Calculated properties

Formula	Symmetry	System	Theory	Result
(110) tetragonal BiCuBa surface	I41md, No. 109	slab thickness = 10.0 Å	HISS	electron affinity 3.0 eV
(110) tetragonal CuTiHf surface	P4/mmm, No. 123	slab thickness = 8.6 Å	HISS	density of states within about 0.2 eV of the Fermi level 0.664 states/eV per atom
orthorhombic Zn2CuPd6	Fmmm, No. 69	-	r²SCAN	density of states within about 0.2 eV of the Fermi level 0.443 states/eV per atom
orthorhombic Al5Ru6W	Cmmm, No. 65	-	MACE-MPA-0 (machine-learned potential)	lowest optical phonon at the zone centre (negative if imaginary) 101.2 cm⁻¹
tetragonal CuRu2O6	P42/mnm, No. 136	Cu(Ru)^{×}, vs. pure elements, 36 atoms/cell	GGA-PBEsol	formation energy 2.7 eV
(11-20) rhombohedral RhTeS2 surface	R-3m, No. 166	slab thickness = 3.5 Å	SevenNet-l3i5 (machine-learned potential)	surface energy 0.3 J/m²
lanthanum dibromide	-	two-dimensional crystal	r²SCAN	lattice constant a 4.134 Å; height between the outermost atoms 3.808 Å
Pt7SbS8	C2	close pair	GGA-PBEsol	interaction energy of the pair (negative for attraction) -0.904 eV
MgLa4Zn3	Pmmm	Sr substituting for La (next to 6 La, 2 Mg and 6 Zn), 1 in 16	r²SCAN	substitution energy 0.4 eV
tetragonal Sn2CaS3	I4/mmm, No. 139	-	GGA-PBEsol	elastic constant C44 18.74 GPa; Poisson's ratio (Hill average) 0.267; longitudinal speed of sound in a polycrystal 4.861 km/s; transverse speed of sound in a polycrystal 2.742 km/s; elastic Debye temperature 317.5 K
tetragonal BiIn4Te3	I4/mmm, No. 139	P(Te) (site 1 of 2), substitution level 1/12	SevenNet-l3i5 (machine-learned potential)	substitution energy 0.7 eV
rhombohedral Co2Ru5	R-3m, No. 166	Ni(Ru) (site 3 of 3), 20% Ni doping	GGA-PBEsol	lattice constant a 2.614 Å; lattice constant c 43.67 Å; mean distance from the doped site to its 12 nearest neighbours 2.600 Å; change in volume per atom -2.947 %